crystal	space group	theory	remark	result
Cs4AuIBrCl	P2/m	DFT-PBEsol	doubtful	mean electron mass 0.64 electron masses
BaPt₃P	P4mm, tetragonal	DFT-PBEsol	-	elastic constant C33 215.2 GPa; elastic constant C44 63.01 GPa; Drude plasma energy (mean over directions) 4.056 eV; Drude plasma energy (in the basal plane) 3.541 eV; Drude plasma energy (along c) 4.926 eV; resistivity times mean free path, ρλ (mean over directions) 15.08 10⁻¹⁶ Ω m²